Calculated properties

When a Ga atom (neighbours O at 1.84, 1.86 and 1.87 Å; H at 1.57 Å; nearest metal Zn at 3.14 Å; 1.57 Å from the defect) at an O vacancy holding one H (charge -1; as H on metal; the missing O was bonded to 2 In, 1 Ga and 1 Zn; nearest metals Zn at 2.1 Å, Ga at 2.2 Å, In at 2.6 Å, Ga at 3.2 Å and In at 3.2 Å) in low-density a-InGaZnO4 model with ρ = 4.75 g·cm⁻³ is calculated with HSE06 ΔSCF on r²SCAN geometries (remark: not checked against measurements; a learned potential made the glass; it may ionize in a larger cell; metals trap two of the electrons, and in HSE06 such forms are almost never as stable as charge +1; includes a lasting rearrangement of the glass; without the cell's charged background, about 0.2 eV higher per unit of positive charge), the Ga 2p core-level binding energy shift relative to the Ga average in the defect-free film is -0.25 eV.